According to r2SCAN, a Ga atom (bonded to 4 O; 3.23 Å from the defect) at an O vacancy (charge +2; the missing O was bonded to 1 In and 2 Ga; nearest metals Ga at 2.1 Å, Ga at 2.2 Å, In at 2.3 Å, Ga at 3.2 Å and In at 3.5 Å) in indium gallium oxide (amorphous, 2 In per 1 Ga) (remark: not checked against measurements; a learned potential made the glass; without the cell's charged background, about 0.2 eV higher per unit of positive charge; with the core hole its sign may differ) has an initial-state ΔBE(Ga 1s) vs. the Ga mean in the defect-free film of -0.03 eV and an initial-state contribution to the Ga 1s binding energy shift, referenced to the same atom with no defect present of 0.08 eV.

At the r2SCAN level, a Ga atom (bonded to 4 O; 3.01 Å from the defect) at interstitial H (charge +1; as a hydroxyl; nearest metals Ga at 2.4 Å, Ga at 2.5 Å, Ga at 3.0 Å, Ga at 3.1 Å and Ga at 3.2 Å) in amorphous-phase Ga$_{2}$O$_{3}$ (remark: not checked against measurements; a learned potential made the glass; without the cell's charged background, about 0.2 eV higher per unit of positive charge; with the core hole its sign may differ) shows an initial-state ΔBE(Ga 1s) vs. the Ga mean in the defect-free film of 0.05 eV and an initial-state contribution to the Ga 1s binding energy shift, referenced to the same atom with no defect present of 0.14 eV.